Q: What does PBEsol+SOC give for MnRh6Ta (space group P4/mmm)?
A: The mean density of states in a window of roughly ±0.4 eV centred on EF is 0.992 states/eV per atom, the maximum spin magnetic moment on a single atom is 3.252 μB and the maximum absolute local orbital moment is 0.043 μB.